r2SCAN meta-GGA gives a neutral As-on-In antisite (next to 1 As and 3 P) in In2PAs [Pca21] (32-atom cell) a mean outward shift of the defect site's first shell of neighbours of -0.088 Å and a largest shift of a host atom of 0.374 Å.
r2SCAN meta-GGA predicts that a neutral W vacancy in VWMoRu [F-43m] (32-atom cell) has a mean outward shift of the defect site's first shell of neighbours of -0.013 Å and a largest shift of a host atom of 0.066 Å.
r2SCAN meta-GGA gives a neutral Ta vacancy in TaCuGe2 [P4/nmm] (32-atom cell) a mean outward shift of the defect site's first shell of neighbours of -0.045 Å and a largest shift of a host atom of 0.078 Å.
r2SCAN meta-GGA gives neutral antisite As on the P sublattice in ordered ScP$_{0.5}$As$_{0.5}$ [P4/mmm] (32-atom cell) a mean outward shift of the defect site's first shell of neighbours of 0.035 Å and a largest shift of a host atom of 0.035 Å.
r2SCAN meta-GGA gives a neutral Ge vacancy (next to 1 Ge and 4 Ru) in Ca2Ru3CoGe4 [P-4m2] (30-atom cell) a mean outward shift of the defect site's first shell of neighbours of -0.239 Å and a largest shift of a host atom of 0.313 Å.
HSE06 hybrid DFT predicts that the neutral Ba vacancy (3-fold site) in Ba$_{4}$N$_{2}$HBr [R-3m] (32-atom cell) has a mean outward shift of the defect site's first shell of neighbours of 0.280 Å and a largest shift of a host atom of 0.282 Å.
r2SCAN meta-GGA gives neutral antisite Sb on the P sublattice in ordered GaP$_{0.2}$Sb$_{0.8}$ [I-4] (40-atom cell) a mean outward shift of the defect site's first shell of neighbours of 0.212 Å and a largest shift of a host atom of 0.213 Å.
r2SCAN meta-GGA gives the neutral Cr vacancy in chromium nitride (CrN$_{2}$) [P6$_{3}$/mmc] (54-atom cell) a mean outward shift of the defect site's first shell of neighbours of 0.080 Å and a largest shift of a host atom of 0.087 Å.
r2SCAN+rVV10 gives the neutral S vacancy (next to 3 Mn) in tantalum manganese sulfide (TaMn$_{2}$S$_{6}$) [C2/m] (27-atom cell) a mean outward shift of the defect site's first shell of neighbours of 0.133 Å and a largest shift of a host atom of 0.149 Å.
r2SCAN meta-GGA gives the neutral Sc vacancy (next to 1 P and 4 S) in Sc$_{8}$P$_{3}$S$_{4}$ [C2/m] (30-atom cell) a mean outward shift of the defect site's first shell of neighbours of 0.018 Å and a largest shift of a host atom of 0.083 Å.
r2SCAN meta-GGA predicts that a neutral Pd vacancy in Ta3Pd2 [I4/mmm] (25-atom cell) has a mean outward shift of the defect site's first shell of neighbours of -0.036 Å and a largest shift of a host atom of 0.105 Å.
r2SCAN meta-GGA predicts that neutral antisite P on the Cd sublattice in lanthanum silver cadmium phosphide (LaAgCdP$_{2}$) [P3m1] (30-atom cell) has a mean outward shift of the defect site's first shell of neighbours of -0.038 Å and a largest shift of a host atom of 0.090 Å.
r2SCAN+D3(BJ) predicts that the neutral Ga vacancy (site 1 of 4) in ordered GaSe$_{0.75}$S$_{0.25}$ [Pmn2$_{1}$] (32-atom cell) has a mean outward shift of the defect site's first shell of neighbours of -0.247 Å and a largest shift of a host atom of 1.312 Å.
r2SCAN meta-GGA predicts that a neutral F vacancy in CdRhF6 [R-3] (32-atom cell) has a mean outward shift of the defect site's first shell of neighbours of -0.081 Å and a largest shift of a host atom of 0.300 Å.
r2SCAN meta-GGA predicts that the neutral Nb vacancy (site 2 of 2) in titanium niobium tungsten carbide (TiNb$_{4}$WC$_{4}$) [P-1] (30-atom cell) has a mean outward shift of the defect site's first shell of neighbours of 0.011 Å and a largest shift of a host atom of 0.102 Å.
r2SCAN meta-GGA gives the neutral Sn vacancy in zinc blende SnC [F-43m] (32-atom cell) a mean outward shift of the defect site's first shell of neighbours of 0.254 Å and a largest shift of a host atom of 0.254 Å.
HSE06 hybrid DFT predicts that the neutral Mn vacancy in francium manganese chloride (Fr$_{2}$MnCl$_{4}$) [I4/mmm] (28-atom cell) has a mean outward shift of the defect site's first shell of neighbours of 0.372 Å and a largest shift of a host atom of 0.423 Å.
r2SCAN+rVV10 predicts that the neutral I vacancy in ordered Hf$_{0.5}$Ti$_{0.5}$I$_{3}$ [P-31m] (24-atom cell) has a mean outward shift of the defect site's first shell of neighbours of 0.381 Å and a largest shift of a host atom of 0.477 Å.
r2SCAN meta-GGA gives the neutral Ti vacancy in titanium manganese oxide (TiMnO$_{4}$) [Cccm] (36-atom cell) a mean outward shift of the defect site's first shell of neighbours of 0.098 Å and a largest shift of a host atom of 0.250 Å.
r2SCAN meta-GGA gives the neutral Sn vacancy (site 1 of 3) in intermetallic SrNb$_{6}$Sn$_{6}$ [P6/mmm] (26-atom cell) a mean outward shift of the defect site's first shell of neighbours of 0.037 Å and a largest shift of a host atom of 0.111 Å.
r2SCAN meta-GGA predicts that the neutral Pt vacancy in intermetallic CaPt$_{3}$Al$_{2}$ [P6/mmm] (36-atom cell) has a mean outward shift of the defect site's first shell of neighbours of -0.022 Å and a largest shift of a host atom of 0.106 Å.
r2SCAN meta-GGA gives neutral antisite Ba on the La sublattice in barium lanthanum silver sulfide (BaLaAgS$_{3}$) [C2/m] (36-atom cell) a mean outward shift of the defect site's first shell of neighbours of 0.204 Å and a largest shift of a host atom of 0.556 Å.
GGA-PBEsol gives the neutral Ga vacancy (2-fold site) in intermetallic MnGa$_{3}$ [P4$_{2}$/mnm] (32-atom cell) (remark: doubtful: the result may have an error that comes from the set-up or the analysis) a mean outward shift of the defect site's first shell of neighbours of 0.189 Å.
r2SCAN meta-GGA predicts that the neutral Hf vacancy in intermetallic LaHf$_{2}$Zn$_{9}$ [R-3m] (36-atom cell) has a mean outward shift of the defect site's first shell of neighbours of 0.017 Å and a largest shift of a host atom of 0.117 Å.